Simulation summary

gaseous GaMe2(Me-amd) (name: (N,N'-dimethylacetamidinato)dimethylgallium) was studied in binary-encounter-Bethe (BEB) theory on G0W0 levels//ωB97X-D3(BJ) (remark: not checked against measurements), where its total electron-impact ionization cross section Q_ion(10 eV) equals 0.495 Å², its total electron-impact ionization cross section Q_ion(12 eV) equals 1.47 Å², its total electron-impact ionization cross section Q_ion(15 eV) equals 3.93 Å², its total electron-impact ionization cross section Q_ion(20 eV) equals 9.58 Å², its total electron-impact ionization cross section Q_ion(30 eV) equals 17.6 Å² and its total electron-impact ionization cross section Q_ion(50 eV) equals 24.1 Å².
Within binary-encounter-Bethe (BEB) theory on Hartree-Fock orbitals with an ωB97M-V threshold, gaseous CoCl2(thf) (name: dichloro(tetrahydrofuran)cobalt) (remark: not checked against measurements) is found to have a total electron-impact ionization cross section Q_ion(10 eV) of 0.0327 Å², a total electron-impact ionization cross section Q_ion(12 eV) of 0.374 Å², a total electron-impact ionization cross section Q_ion(15 eV) of 2.30 Å², a total electron-impact ionization cross section Q_ion(20 eV) of 6.27 Å², a total electron-impact ionization cross section Q_ion(30 eV) of 12.4 Å² and a total electron-impact ionization cross section Q_ion(50 eV) of 17.9 Å².